First-principles data

harmonic transition-state theory on rev-vdW-DF2 gives the reaction Ru(Me-amd)2(CO)2* → Ru(Me-amd)2(CO)* + CO* on Ru(10-15) precovered with 5.9 CO per nm² (1.69 nm² cell, Me-amd: N,N'-dimethylacetamidinate) (remark: this method missed its lab check on clean surfaces' barriers; the saddle has no imaginary mode on a rigid slab; any barrier to entering the layer is left out; may be too fast, as any rise to the separated fragments isn't counted) a log10 of the reaction probability per collision from the gas (300 °C, if the layer doesn't block it) of 0.0. harmonic transition-state theory on RPBE//rev-vdW-DF2 predicts that the reaction Mo(PhMe)2* → Mo(cyclo[C(CH2)CHCHCHCHCH])(PhMe)* + H* on Mo(110) precovered with 9.1 NH per nm² (1.75 nm² cell) (remark: the layer has a lower arrangement that the search missed; the barrier may be too high, as the path starts above the reactants' lowest state; the layer rearranges into a higher form than its reference, and a lower one may exist; any barrier to entering the layer is left out; may be too fast, as any rise to the separated fragments isn't counted) has a log10 of the reaction probability per collision from the gas (300 °C, if the layer doesn't block it) of -27.0.